Computed values

GaAl₃N₂Sb₂ (#156) by r²SCAN -> density of states within about 0.2 eV of the Fermi level 0.209 states/eV per atom
SnSiC (P-3m1), on the lattice of GeSiC by HSE06 -> density of states within about 0.2 eV of the Fermi level 0.042 states/eV per atom
La₂InAl (#225) by HSE06 -> density of states within about 0.2 eV of the Fermi level 0.286 states/eV per atom, mean Fermi velocity 5.810 10⁵ m/s
VWCN (P3m1), +1.6% uniaxial strain along [11-20] by r²SCAN -> density of states within about 0.2 eV of the Fermi level 0.185 states/eV per atom, mean Fermi velocity 2.822 10⁵ m/s, energy relative to the unstrained cell 4.371 meV/atom, uniaxial stress, positive in tension 9.138 GPa
Hf₄ON (#65) by mBEEF -> density of states within about 0.2 eV of the Fermi level 0.386 states/eV per atom
TaMn₄Ru (#216), -2% (111) biaxial strain by BEEF-vdW -> density of states within about 0.2 eV of the Fermi level 1.024 states/eV per atom, energy relative to the unstrained cell 15.97 meV/atom, mean in-plane stress, positive in tension -10.30 GPa
TaPt (#63) by SCAN -> density of states within about 0.2 eV of the Fermi level 0.766 states/eV per atom, mean Fermi velocity 3.364 10⁵ m/s
ZrMoNiSi₃ (#38), fixed ZrHfNiSi₃ cell by WC -> density of states within about 0.2 eV of the Fermi level 0.539 states/eV per atom
TaNb₂VN₄ (#156) by r²SCAN -> density of states within about 0.2 eV of the Fermi level 0.091 states/eV per atom
InB₂P₂Sb (#156) by vdW-DF3-opt2 -> density of states within about 0.2 eV of the Fermi level 0.158 states/eV per atom
MoV₂S₆ (#148), under uniaxial strain of +2.4% in the [112̄0] direction by HSE06 -> density of states within about 0.2 eV of the Fermi level 0.472 states/eV per atom
Ti₂TaGe₃ (#47) by PBEsol -> density of states within about 0.2 eV of the Fermi level 0.700 states/eV per atom, resistivity times mean free path, ρλ (mean over directions) 8.967 10⁻¹⁶ Ω m²